Computed values

formula, space group, functional, E_form [eV/atom]
In6AsP2Sb3, C2/m, BEEF-vdW, 0.04
GaPtScY, Amm2, PET-OMAD-S (machine-learned potential), -0.91
AsIn7Sb6, R3m, DFT-r2SCAN, -0.25
CuNi2PdSc4, R-3m, DFT-PBEsol, -0.53
LaPdAgGa2, I-4m2, BEEF-vdW, -0.56
Au2Cu3, I4/mmm, DFT-HSE06, -0.06
Se2Te2TiW, P-6m2, rVV10, -0.42
PdNiCu4, P4/mmm, r2SCAN+rVV10, -0.01